First-principles data

AgBi6S9 (silver bismuth sulfide) (C2/m), r²SCAN meta-GGA geometry, axes labelled c, a, b from longest to shortest by PBEsol (remark: without dispersion, so weakly bound layers or chains may lie too far apart) → constant-mean-free-path ρλ (harmonic mean over the three principal axes) 64.5 ×10⁻¹⁶ Ω m²
gas-phase DI process e⁻ + Ni(CO)2(PF3) → 2e⁻ + Ni(CO)2⁺ + PF3 by r2SCAN-D4//ωB97X-D3(BJ) (remark: not checked against measurements; the double hybrid and the other functionals disagree) → thermodynamic threshold energy at 0 K 9.80 eV